Calculated properties

compound & space group & system & theory & remark & result \\
\hline
K2AgGaH6 & Fm-3m & at 3 GPa & PBEsol & - & lattice constant a 7.618 Å; mass density 3.933 g/cm3; average nearest-neighbor distance ⟨dNN⟩ 2.030 Å; minimum distance from H to its nearest neighbors 1.850 Å; distance from H to its farthest first-shell neighbor 1.959 Å; (V − V0)/V0 -5.018 % \\
Cd2ZnTe3 & I-4m2 & -2% biaxial strain in the (001) plane & PBE & - & lattice constant a 4.466 Å; unit-cell parameter c 19.88 Å; mass density 5.638 g/cm3; average nearest-neighbor distance ⟨dNN⟩ 2.756 Å; minimum distance from Zn to its nearest neighbors 2.685 Å; distance from Zn to its farthest first-shell neighbor 2.685 Å \\
HfZrO₄ & Pmmn & under biaxial strain of +1.6% in the (001) plane & MACE-MPA-0 (machine-learned potential) & - & strain energy 9.646 meV atom⁻¹; direction-averaged in-plane stress σip (positive for tension) 8.200 GPa \\
Hf₂TiO₆ & P3̄m1 & - & PW91 & doubtful: it includes the strain energy of another functional's geometry & E_form -3.32 eV atom⁻¹ \\
Sr₅MgV₃O₁₂ & P31m & - & PBE+U & - & E_form -2.87 eV atom⁻¹ \\
Fe₅B₂Ge & I4/mcm & - & PBE & - & largest atomic spin magnetic moment 2.210 Bohr magnetons \\
Si₆Ge₅Sn & P3m1 & - & PET-OMat-S (machine-learned potential) & - & lowest zone-centre optic mode frequency (negative when imaginary) 39.77 cm-1 \\
NbH & I4/mmm & under biaxial strain of -1.5% in the (001) plane & r²SCAN & - & lowest zone-centre optic mode frequency (negative when imaginary) 397.0 cm-1 \\